We ran r2SCAN on r2SCAN+rVV10 geometries on a C atom (bonded to 3 H and Ga; one of 2 alike) of intact adsorbed GaMe3 on clean Co(0001) surface (coverage = 1.19/nm2) (remark: at best metastable, as a reacted form is lower) and found that its C Bader charge (ground state) is -0.43 e, its net Bader charge of the core-ionized carbon atom, core-hole charge included is -1.22 e and its Bader electrons gained by the adsorbate upon core-hole creation (overestimates the charge transfer) is 0.50.
We ran harmonic transition-state theory on optB88-vdW//rev-vdW-DF2 on the reaction Ru(Me-amd)2(CO)2* → Ru(CH3NC(CH3)NCH2)(Me-amd)(CO)2* + H* on Ru(0001) precovered with 12.6 Si per nm² (1.59 nm² cell, Me-amd: N,N'-dimethylacetamidinate) (remark: the same calculation in rev-vdW-DF2 missed its lab check on clean surfaces' barriers; the surface itself rearranges; an adsorbed state may be short-lived; the layer has a lower arrangement that the search missed; the search may have missed a lower arrangement of the layer) and found that its log₁₀ of the forward rate constant kf (s⁻¹) at 200 °C is 6.4, its log₁₀ of the forward rate constant kf (s⁻¹) at 300 °C is 7.3 and its log₁₀ of the forward rate constant kf (s⁻¹) at 400 °C is 8.0.
We ran LAK on r2SCAN geometries on Si-doped rutile GeO2 (P42/mnm) with 2.08% of the Ge sites substituted (7.5×10²⁰ cm⁻³) (neutral dopants arranged periodically, fixed undoped r2SCAN cell, without spin-orbit interaction) (remark: the same calculation in HSE06 missed its lab check) and found that its calculated doping-induced change in the separation of the host-like conduction and valence band edges is -0.004 eV.
When Cd on Zr's site in ZrN (space group Fm-3m) (rich limits set by the pure elements or spontaneous vacancies, ignoring other compounds) is calculated with r2SCAN (remark: not checked against measurements), the dissolution energy of Cd from bulk Cd (Zr-rich) is 4.18 eV and the dissolution energy of Cd from bulk Cd (N-rich) is 1.96 eV.
When the band of the in-plane vibration of H bonded to three Rh (the higher in wavenumber of 2 such; one mode per cell) at the reacting site after the step N2H4 → NHNH2* + H* (N2H4 dissociates at a bond to H) on clean Rh(111) surface (cell covering 1.0 square nanometres) is calculated with r2SCAN+rVV10 (remark: such values missed their lab check in r2SCAN+rVV10; the product may have lower forms), the harmonic wavenumber is 801 cm⁻¹ and the harmonic wavenumber with deuterium substituted for hydrogen is 567 cm⁻¹.
We ran rev-vdW-DF2//r2SCAN+rVV10 on the ligand transfer F* + SiCl(CH3)3 → Cl* + SiF(CH3)3, which hands Cl to a top Al atom (originally bonded to 3 O and 3 F) on fluorinated α-Al2O3(0001) with 15.3 F/nm² (simulation cell with a 1.37 nm² cross-section parallel to the surface) (remark: r2SCAN+rVV10 missed its lab check on barriers; a lower path may exist; a surface atom is also pulled from its site) and found that its barrier height measured from the adsorbed state is 2.48 eV, its transition state energy with respect to the separated reactants is 2.19 eV, its Ea,rev (from an intermediate) is 2.46 eV and its overall barrier including desorption (largest rise from any state to a later one) is 2.48 eV.
When a freestanding 1.13-nm-thick (11-20)-oriented thin film of MoP (space group P-6m2) (7 atomic planes, ordered array of 5.6 F adatoms per nm² on the upper surface, at 300 K, current flow in the [0001] direction, resolved by projecting onto atom-centered spheres) is calculated with r2SCAN (remark: magnetic here, unlike the bulk, perhaps spuriously; functionals differ widely on its moments), the ballistic conductance projected onto layer 6 from the top (Mo + P), normalized to the total is 9.7 % and the ballistic conductance projected onto layer 7 from the top (Mo + P), normalized to the total is 14.8 %.
We ran r2SCAN+rVV10 on the reaction Sn-O + H2O → Sn-OH + H-O of one molecule with one Sn-O bond in a-SnO2 (one bond chosen as representative, 2.05 Å long, coordination 6 O at the attacked Sn and 3 Sn at the leaving O, angles to the bond at that O 102° and 130°) (remark: this method missed its lab check on reaction energies; a learned potential made the glass; other bonds change too; the search is unsure in glasses with a metal; the attacked bond doesn't fully break; includes a lasting rearrangement of the glass) and found that its ΔG_rxn (25 °C, each gas at 1 bar) is 1.01 eV, its ΔG_rxn (400 °C, each gas at 1 bar) is 1.68 eV and its ΔG_rxn (900 °C, each gas at 1 bar) is 2.53 eV.
When Ni incorporated on the Ti sublattice in rutile TiO2 (charge +1, spin 1/2, about C1 symmetry, nucleus: Ti with 6 O at 1.80 to 2.19 Å, 2.19 Å from the atom with the most spin) is calculated with PBEsol on HSE06 geometries (remark: hardly checked against measurements for such a metal; this charge is never the stable one; the ground state is unsure), the isotropic HFCC of titanium-47 is 1.60 MHz and the A_dip(⁴⁷Ti) (A∥ = A_iso + 2A_dip) is 0.10 MHz.
When the band of the C-C stretch of CH3 bonded to C (mixed with the N-C stretch of CH2 bonded to C and N; rock of CH3 bonded to C; the lower in wavenumber of 2 such; 3 modes per cell) at the reacting site after the step N-H* + Hf(NEtMe)4 → N-Hf(NEtMe)3* + HNEtMe on AlN(10-10), with one NH2 on each top Al and one H on each top N (0.9 nm² cell) is calculated with r2SCAN+rVV10 (remark: the product may have lower forms), the average bond length for the stretching mode is 1.527 Å.
When an ordered monolayer of the silanetriol C11H27NO3Si (O-H* + R-Si(OH)3 → O-Si(OH)2R* + H2O, R = 11-aminoundecyl) on 4H-SiC(0001), with one OH on each top Si atom (4.07 molecules per nm², 1 per cell) is calculated with optB88-vdW on rev-vdW-DF2 geometries (remark: this kind of calculation missed its lab check; on the hexagonally stacked one of this polytype's two terraces; such changes were mostly too negative; the silanes aren't cross-linked; the uncoated slab has two close forms, which differ in work function), the ΔΦ (vacuum level shift, no band bending) is -0.26 eV.
When a Zn atom (bonded to 3 O at 1.99 to 2.06 Å and 1 N at 2.00 Å; bonded to the added N; 7.0 Å into the amorphous InGaZn4O7 from the interface) at N on O's site with added H (charge 0; 6.8 Å into the amorphous InGaZn4O7 from the interface) in a stack of all-amorphous HfO2-on-InGaZn4O7 stack is calculated with r2SCAN ΔSCF on HSE06 geometries (remark: atoms' shifts narrowly missed their lab check; one small model of the interface), the EB(Zn 2p, with defect) − EB(Zn 2p, same atom without defect) is -0.04 eV.
We ran r2SCAN-D4/SMD//B3LYP-D4 on the aqueous cleavage of the Hf-N bond of Hf(OH)3-NHHf(OH)3 (a cluster model of the oxidised surface of a nitride of Hf) by H3PO4 (3 further explicit waters, etchant at 1 mol/L, a path on which the metal first binds the new group) (remark: this method missed its lab check; includes the metal's uptake of water; the metal may hold too few waters; forms with a further bridge, which can be much lower, were left out) and found that its ΔG(separated reactants → reactant complex) at 25 °C is -177.3 kJ/mol, its free energy of the Hf–O bond-forming transition state TS1 relative to the isolated reactants at 25 °C is -162.1 kJ/mol, its Gibbs energy change at 25 °C from the separated reactants to the first intermediate (bond uncleaved, metal bearing a new group other than water) is -208.5 kJ/mol, its ΔG_TS2 relative to the free reactants (Hf-O bond forming, T = 25 °C) is -182.7 kJ/mol and its ΔG(IM2) relative to isolated reactants (bond unbroken, new metal-bound group other than H₂O, T = 25 °C) is -224.6 kJ/mol.
We ran PBEsol at r2SCAN's lattice on As on Ga's site next to C on As's site in zinc-blende GaAs (space group F-43m) (charge 0, C3v symmetry, local vibrational mode: the 2nd highest of 2) and found that its harmonic wavenumber for a supercell of 64 lattice sites with single-k-point sampling is 450 cm⁻¹.
We ran r2SCAN+rVV10 on the reaction As-As + HF → As-F + H-As of one molecule with one As-As bond in a-As2Se3 (at one 2.57 Å bond picked for a low transition state, with the attacked As bonded to 2 Se and 1 As, and the leaving As to 2 Se and 1 As at angles of 93° and 104° to the bond, in the product) (remark: a learned potential made the glass) and found that its separation between the attacked As and the departing As is 4.05 Å, its As–F_mol distance at the attacked As is 1.81 Å, its distance between the attacking molecule's fluorine and the transferring hydrogen is 4.41 Å and its As(leaving)–H(transferred) distance is 1.54 Å.
We ran r2SCAN on B_i migration in A-type La2O3 (path: the lowest for long-range travel within one plane, charge -1) (remark: a change of spin could lower the barrier; not checked against measurements) and found that its diffusion energy barrier is 1.57 eV.
We ran r2SCAN on r2SCAN+rVV10 geometries on one He atom in a-Hf2Si2O5N2 (at one cell's bottleneck, in a ring of 2 Hf, 2 Si, 2 N and 2 O atoms, centred 1.84 Å from the nearest atom of the undisturbed glass, closest contact He to O 2.06 Å) (remark: not checked against measurements; a learned potential made the glass; a structure isn't fully relaxed) and found that its diffusion activation energy ED (maximum along the most favourable pathway through the glass, measured from the most stable site) is 1.58 eV.
We ran harmonic transition-state theory on optB88-vdW//rev-vdW-DF2 on CH3CH(CH3)O* dissociation to CH3CH(CH2)O* and H* on C54-phase TiSi2(131) with mixed Si/Ti termination (indexed with a < b < c) (remark: the same calculation in rev-vdW-DF2 missed its lab check on barriers) and found that its log₁₀ of the forward rate constant kf (s⁻¹) at 200 °C is -0.8, its log₁₀ of the forward rate constant kf (s⁻¹) at 300 °C is 1.4, its log₁₀ of the forward rate constant kf (s⁻¹) at 400 °C is 2.9 and its log10 of the reverse rate constant in s⁻¹ at 300 °C, per site at unit coverages is 3.8.
When the reaction Si-Si + CH3OH → Si-OCH3 + H-Si of one molecule with one Si-Si bond in H12Si108 model of a-Si:H with 10% H (at one 2.29 Å bond picked as typical, with the attacked Si bonded to 2 H and 2 Si, and the leaving Si to 4 Si at angles of 101°, 103° and 132° to the bond, in the product) is calculated with r2SCAN+rVV10 (remark: a learned potential made the glass; other bonds change too; the attacked bond doesn't fully break), the QTAIM charge of the attacked Si center is 2.13 e, the AIM charge on the departing silicon atom is 0.25 e, the Bader charge on the O atom of the molecule is -1.39 e and the Bader charge of the transferred hydrogen is -0.76 e.
We ran rev-vdW-DF2 on r2SCAN+rVV10 geometries on the reaction Si-O + NH3 → Si-NH2 + H-O of one molecule with one Si-O bond in a-Zn2SiO4 (at a 1.64 Å scissile bond chosen as representative, where the attacked silicon has 4 O ligands and the leaving oxygen binds 1 Si and 2 Zn at 121° and 125° to the bond) (remark: the same calculation in r2SCAN+rVV10 missed its lab check on reaction energies; a learned potential made the glass; other bonds change too; the search is unsure in glasses with a metal) and found that its product-state energy with the free molecule plus empty glass as the zero of energy (negative = more stable) is 1.41 eV.
We ran LAK on r2SCAN geometries on Mn-substituted 3C-SiC (F-43m) at a doping level of 1.5×10²¹ atoms/cm³ (3.12% of C lattice positions) (neutral-dopant supercell, cell held at the pristine r2SCAN lattice, mirror-only site symmetry, spin-orbit coupling omitted) (remark: not checked against measurements; another form is close in energy, and other methods may prefer it; the valence band edge is ill-defined) and found that its calculated mean energy of the lowest minority-spin Mn d level in the gap (above the valence band edge) is 0.36 eV, its calculated bottom of the lowest minority-spin Mn d level in the gap (above the valence band edge) is 0.16 eV, its calculated top of the lowest minority-spin Mn d level in the gap (above the valence band edge) is 0.540 eV, its filling of the lowest minority-spin Mn d level in the gap is 100 % and its share on Mn of the lowest minority-spin Mn d level in the gap is 52 %.
We ran HSE06 on Li on Ga's site next to Mg on Ga's site in wurtzite GaN (space group P63mc) (in its lowest form at each charge) (remark: the pair may not be bound; not checked against measurements) and found that its ε(-1/-2) − E_VBM at ΔV/V = -1.5% (hydrostatic) is 1.033 eV, its ε(-1/-2) − E_VBM at ΔV/V = +1.5% (hydrostatic) is 1.055 eV, its (-1/-2) charge transition level above the VBM at -2% biaxial strain in the (001) plane is 1.018 eV, its (-1/-2) charge transition level above the VBM at +2% biaxial strain in the (001) plane is 0.953 eV, its (-1/-2) charge transition level above the VBM at -1% strain under uniaxial stress along [100], most favorable defect orientation is 1.012 eV and its (-1/-2) charge transition level above the VBM at +1% strain under uniaxial stress along [100], most favorable defect orientation is 1.032 eV.
We ran r2SCAN+rVV10 on a ferroelectric Pca2_1 Hf0.5Zr0.5O2(001) film sandwiched between O-terminated IrO2(100) electrodes under short-circuit conditions (8 cation planes thick, ordered alloy, rutile IrO2 strained to fit the film, abrupt single-domain model, polarization counted from cubic fluorite, with 1/2 N added for each outermost cation at its top interface, polarized toward the top interface, at the interface that the polarization points toward) (remark: not checked against measurements; the film reconstructed here) and found that its height of the first electrode layer above the film's outermost cations is 1.81 Å, its rumpling of the electrode's first atomic plane is 0.22 Å, its areal charge density σ of the nearer electrode half from Bader analysis is -0.83 e/nm², its average Bader charge per N atom in the film's outermost N layer is -0.51 e, its average Bader charge per O atom in the film's outermost O layer is -1.17 e and its signed distance from the film's outermost cation plane to its outermost nitrogen atom (outward positive) is 1.44 Å.
When N diffusion along the Σ11 (113)[1-10] symmetric tilt grain boundary in fcc Ir is calculated with PBEsol (remark: the same calculation in r2SCAN missed its lab check), the total activation energy for diffusion along [1-10] is 1.04 eV, the total activation energy for diffusion along [33-2] is 1.54 eV, the change in diffusion activation energy from bulk to boundary (direction of lowest activation energy) is -1.07 eV and the effective boundary activation energy with segregation, Qgb + E_seg, minus the bulk activation energy (lowest-Q direction) is -1.68 eV.
We ran PBEsol ΔSCF on r2SCAN+rVV10 geometries on an F atom (bonded to Si, and to Zr of the surface; one of 2 alike) of intact adsorbed SiF4 on hydroxyl-covered monoclinic ZrO2(-111) with a bridging OH density of 4.5 × 10¹⁴ cm⁻² (coverage = 0.75/nm2) (remark: not checked against measurements; a bond of the surface opens) and found that its ΔBE(F 1s) vs. F bonded to Si in SiF4(g) is -4.40 eV.
When H interstitial near the o-HfO2(100)/a-SiO2 interface (depth 4.0 Å in o-HfO2 (from interface 2), 1 O neighbours at q = +1, 3 Hf neighbours at q = -2) is calculated with r2SCAN (remark: one site in one model; the H stays a proton, with its electrons on the stack's own atoms; its depth differs with its charge; the same calculation in HSE06 missed its lab check), the disproportionation energy U_eff for 2 D^q → D^(q+1) + D^(q−1), q = -1 is 3.79 eV.
When the gas-phase insertion NbF5 + SiHCl → Nb(SiHClF)F4 is calculated with ωB97X-D3(BJ), the ΔS of reaction at 1 bar and 298 K is -149.6 J/(mol K) and the ΔZPVE from reactants to products is 10.7 kJ/mol.
When the etch step (*Ge)SiH(OH)2 + H2O(g) → *GeH + SiH(OH)3(g) (H2O breaking the last Si-Ge back bond) on (111)-oriented germanium in which every top surface atom carries one H atom (computational cell spanning 1.25 nm² in the surface plane) is calculated with r2SCAN+rVV10, the ΔZPE‡ (relative to the adsorbed state) is 0.00 eV, the zero-point correction to the barrier measured from the separated reactants is 0.10 eV, the zero-point energy term in the adsorption energy of the pre-reaction complex is 0.1 eV and the zero-point contribution to ΔE_rxn from separated reactants to separated products is -0.01 eV.
We ran HSE06 on r2SCAN geometries on a Ga atom (bonded to 5 O; 3.79 Å from the defect) at an O vacancy holding one H (charge -1; as H on metal; the missing O was bonded to 3 Ga; nearest metals Ga at 1.9 Å, Ga at 2.1 Å, Ga at 2.2 Å, Ga at 3.2 Å and Ga at 3.3 Å) in amorphous In-Ga mixed oxide with a molar In-to-Ga ratio of 1:5 (remark: such values missed their lab check; a learned potential made the glass; metals trap two of the electrons, and in HSE06 such forms are almost never as stable as charge +1) and found that its gallium-71 quadrupolar coupling C_Q is 15.5 MHz.
We ran rev-vdW-DF2 on the saddle point for F migration into the Al/Co-terminated (110) surface of CoAl (weakest-bound F_ads of 3 per cell (4.4 atoms nm⁻²), between its minimum-energy sites on the surface and in the first 2.15 Å below, coadsorbates staying on the surface) and found that its largest shift in a host atom's position caused by all fluorine atoms in the cell is 0.68 Å and its lattice distortion energy of the host per cell, induced by all F atoms together is 1.85 eV.
When Mo(CO)6 adsorbed on Si-terminated tetragonal MoSi2(112) precovered with 4.8 CH3 per nm² (1.65 nm² of surface per periodic cell) is calculated with optB88-vdW//rev-vdW-DF2 (remark: the same calculation in rev-vdW-DF2 missed its lab check on clean surfaces; an adsorbed state may be short-lived; it binds differently on the clean surface), the E_ads − E_ads(clean surface), positive if weaker is 0.15 eV.
We ran PBEsol on Nd/Ta co-substituted rutile TiO2 (1 Nd and 1 Ta per 16 f.u., each replacing one Ti) (lowest-energy configuration found, relaxed to zero stress, space group Cm, parent rutile axes with a ≤ b) (remark: the same calculation in r2SCAN+rVV10 missed its lab check; the rutile cell is partly reconstructed; the rutile cell can't hold a distortion that may lower it; the cell is polar, so this may be a frozen ferroelectric's response; undoped rutile TiO2 comes out much too soft) and found that its soft-mode frequency ωs in the a direction is 81 cm⁻¹, its soft phonon frequency for polarization along b is 81 cm⁻¹, its soft-mode frequency (E ∥ c) is 60 cm⁻¹, its ratio of the soft-mode dielectric strength to the ionic permittivity along a is 0.38, its b-axis soft-mode contribution normalized to the b-axis ionic dielectric constant is 0.38 and its soft-mode fraction of the ionic dielectric constant along c is 0.44.